Simulation summary

Ti3GaC (Cmcm)
functional: HSE
lowest optical phonon at the zone centre (negative if imaginary): 140.8 cm⁻¹

LiSnBr3 (#11), under +1.12% shear between [100] and [010]
functional: r²SCAN
lowest optical phonon at the zone centre (negative if imaginary): 26.22 cm⁻¹
mean electronic relative permittivity: 3.854
long-wavelength refractive index (mean over directions): 1.963

Ta5Co (C2/m)
functional: PET-OMat-S (machine-learned potential)
lowest optical phonon at the zone centre (negative if imaginary): 99.40 cm⁻¹

scheelite-type scandium orthovanadate, +1.5% (001) biaxial strain, out-of-plane dimension fixed
functional: GGA-PBEsol
lowest optical phonon at the zone centre (negative if imaginary): 171.1 cm⁻¹
mean electronic relative permittivity: 6.098
long-wavelength refractive index (mean over directions): 2.470
birefringence (extraordinary less ordinary index): -0.174